Q: What does r²SCAN+rVV10 give for tetragonal Cs2TeI4Br2 [I4/mmm, no. 139]?
A: The electric field gradient V_zz at I is 59.2 ×10²¹ V/m², the I-site field-gradient asymmetry parameter is 0.00, the magnitude of C_Q(I) is 986 MHz, the frequency of the uppermost I NQR line is 296 MHz, the electric field gradient V_zz at Br is 38.5 ×10²¹ V/m² and the Br-site field-gradient asymmetry parameter is 0.00.

Task: estimate the r2SCAN meta-GGA result for Mg2NbIn4 [I4/mmm].
Answer: average interband ε₂ between 800 and 2500 nm 24

Q: What does r2SCAN meta-GGA give for Sc2MgAu3 [P-3m1]?
A: The formation energy is -0.8 eV per atom.

Q: What does HSE06 hybrid DFT give for tetragonal Cs2RhBr2F4 [I4/mmm, no. 139]?
A: The computed electronic band gap is 1.7 eV.

Task: estimate the r²SCAN+U result for triclinic Cu3Co3Te2O16 [P1, no. 1].
Answer: stiffness coefficient c44 70.5 GPa, stiffness coefficient c55 69.8 GPa, stiffness coefficient c66 76.0 GPa, stiffness coefficient c14 -1.4 GPa, stiffness coefficient c15 2.7 GPa and stiffness coefficient c16 0.4 GPa

Task: estimate the r2SCAN meta-GGA result for tetragonal Ti2AgSn [P4/mmm, no. 123].
Answer: Fermi-level density of states g(E_F) in the presence of SOC 0.29 per eV per atom

Q: What does r2SCAN meta-GGA give for tetragonal Sr2PtZn3Sn4 [P-4m2, no. 115]?
A: The d_NN(Zn–Sn) is 2.63 Å, the d_NN(Pt–Sn) is 2.70 Å and the d_NN(Sr–Pt) is 3.51 Å.

Q: What does r2SCAN meta-GGA give for orthorhombic TaPt2Cu [Pmmn, no. 59]?
A: The mean atomic volume is 15 Å³ per atom.

Q: What does r2SCAN meta-GGA give for VNi7Sb2As2 [I4/mmm]?
A: The magnitude of the V spin magnetic moment with spin-orbit coupling is 0.60 μ_B and the total spin magnetic moment with spin-orbit coupling is 0.81 μB per formula unit.

Q: What does r2SCAN meta-GGA give for monoclinic CaSn3(P2O7)2 [P2_1/c, no. 14]?
A: The Sn 5s orbital occupancy per atom is 1.6, the occupied Sn 5s band centre relative to the VBM is -4.32 eV, the Sn 5p orbital occupancy per atom is 1.1, the occupied Sn 5p band centre relative to the VBM is -4.39 eV, the P 3p orbital occupancy per atom is 1.1 and the occupied P 3p band centre relative to the VBM is -6.60 eV.

Task: estimate the r2SCAN meta-GGA result for monoclinic Rh6GeB3 [P2_1/m, no. 11].
Answer: mean atomic volume 12 Å³ per atom

Q: What does r2SCAN meta-GGA give for Cr5Te2Se6 [C2/m]?
A: The plasma frequency is 1.89 eV, the r.m.s. Fermi speed is 3.77 ×10⁵ m/s, the ρλ is 56.4 ×10⁻¹⁶ Ω m², the lowest plasma frequency ω_p is 1.75 eV, the maximum Drude plasma frequency is 2.14 eV and the figure of merit ρλ along the optimal transport axis is 47.9 ×10⁻¹⁶ Ω m².

Task: estimate the r2SCAN meta-GGA result for Sc2Sb [I4/mmm].
Answer: interband part of Im ε(ω) at a photon energy of 3 eV 15 and interband part of Im ε(ω) at a photon energy of 5 eV 8.3

Q: What does r²SCAN+U give for rhombohedral ZnCo3O7 [R-3, no. 148]?
A: The in-plane (ab) electron effective mass is 4.1 m_e and the conduction-band effective mass along c is 26 m_e.

Q: What does r²SCAN+rVV10 give for monoclinic Tl2TcCl4F2 [C2/m, no. 12]?
A: The avg. Bader charge (Tl) is 0.82 e, the avg. Bader charge (Tc) is 1.96 e, the avg. Bader charge (Cl) is -0.56 e and the avg. Bader charge (F) is -0.69 e.

Task: estimate the r2SCAN meta-GGA result for monoclinic Sr2NiGe2 [C2/m, no. 12].
Answer: plasma frequency 3.11 eV, r.m.s. Fermi speed 3.87 ×10⁵ m/s, ρλ 22.0 ×10⁻¹⁶ Ω m², lowest plasma frequency ω_p 1.82 eV, maximum Drude plasma frequency 4.02 eV and figure of merit ρλ along the optimal transport axis 13.3 ×10⁻¹⁶ Ω m²